Simulation summary

## gaseous Pt(NH2)2Cl2(CO)2
ωB97X-D3(BJ) results
dipole moment: 1.33 D

## gaseous GeMe3(NCO)
PBE0-D3(BJ) results
dipole moment: 3.92 D
HOMO energy: -7.87 eV
calculated HOMO-LUMO gap: 7.43 eV
zero-point energy: 324.5 kJ/mol
standard entropy at 298 K: 433 J/(mol K)
harmonic wavenumber of the strongest infrared band: 2359 cm-1

## gaseous SiEt(NMe2)2, name: bis(dimethylamido)(ethyl)silicon
ωB97M-V without VV10//ωB97X-D3(BJ) results
dipole moment: 0.91 D

## pair of neutral Ne and Sr atoms in vacuum, lowest electronic state found, positive if the Sr end is positive
scalar-relativistic r²SCAN results
dipole moment (0.2 Å apart): -0.20 D
dipole moment (0.25 Å apart): 0.11 D
dipole moment (0.3 Å apart): 2.37 D
dipole moment (0.35 Å apart): 2.83 D
dipole moment (0.4 Å apart): 3.20 D
dipole moment (0.45 Å apart): 3.40 D